Computed values

Compound & Space group & System & Theory & Remark & Result \\
\hline
4H-silicon carbide & No. 186 & F_i-Si_C pair, cubic-like C lattice site (k), N↑ − N↓ = 1 at charge +2 and 0 at charge +1 (moments in μB), local-minimum but not lowest-energy structure at charge +1 & hybrid DFT (HSE06) & one charge is never the lowest (negative U); such values missed their lab check & relaxation energy (charge +2, from the geometry of charge +1) 0.54 eV; Huang Rhys factor (charge +2, from the geometry of charge +1) 14; effective phonon energy (charge +2, along the +2/+1 configuration coordinate) 35 meV; relaxation energy (charge +1, from the geometry of charge +2) 0.80 eV; Huang Rhys factor (charge +1, from the geometry of charge +2) 16; effective phonon energy (charge +1, along the +2/+1 configuration coordinate) 45 meV \\
diamond cubic Si & Fd-3m & Al on Si's site next to interstitial O, net spin 0 μB at charge +1 and 1 μB at charge 0 & HISS & one charge is never the lowest (negative U); from an extrapolated curve; such values missed their lab check & relaxation energy (charge +1, from the geometry of charge 0) 0.80 eV; relaxation energy (charge 0, from the geometry of charge +1) 1.10 eV \\
ferroelectric orthorhombic hafnia & - & C_O defect, on O bonded to 3 Hf at 2.10 Å on average, magnetization 1 μB per cell at charge +1 and 0 μB per cell at charge 0, not the lowest-energy form at charge +1 & DFT (r2SCAN) & such values missed their lab check & relaxation energy (charge +1, from the geometry of charge 0) 1.12 eV; Huang Rhys factor (charge +1, from the geometry of charge 0) 32; effective phonon energy (charge +1, along the +1/0 configuration coordinate) 29 meV; relaxation energy (charge 0, from the geometry of charge +1) 1.06 eV; Huang Rhys factor (charge 0, from the geometry of charge +1) 32; effective phonon energy (charge 0, along the +1/0 configuration coordinate) 27 meV \\
β-silicon nitride & - & Ti_Si-Mg_Si pair, spin-polarized, total moment 0 μB at charge state 0 and 1 μB at charge state -1, not the lowest-energy structure but a metastable one at charge state -1 & DD-r2SCAN & such values missed their lab check & relaxation energy (charge -1, from the geometry of charge 0) 3.41 eV \\